formula; case; method; remark; result
a-In–Ga–Zn–O with cation ratio In:Ga:Zn = 1:3:2; "O atom (bonded to 1 Ga and 2 Zn; 3.25 Å from the defect) at interstitial H (charge -1; as H on metal; nearest metals Zn at 1.7 Å, Zn at 2.1 Å, Ga at 2.5 Å, In at 3.2 Å and Zn at 3.4 Å)"; r²SCAN; "such values missed their lab check; a learned potential made the glass; usually not the lowest form at this charge; the sign means little, as η is near 1"; "quadrupole coupling C_Q of ¹⁷O 3.39 MHz; field-gradient asymmetry η 0.98"
amorphous InGaZnO4 generated with a cooling rate of 270 K/ps; "O atom (bonded to 1 In and 2 Ga; to 2 In and 2 Ga without the defect; 3.89 Å from the defect) at an O vacancy holding one H (charge +1; as H on metal; the missing O was bonded to 1 In, 1 Ga and 2 Zn; nearest metals Ga at 1.9 Å, Zn at 2.4 Å, Zn at 2.5 Å, In at 2.8 Å and Ga at 3.3 Å)"; LAK on r2SCAN geometries; "such values missed their lab check; a learned potential made the glass"; quadrupole coupling C_Q of ¹⁷O 4.36 MHz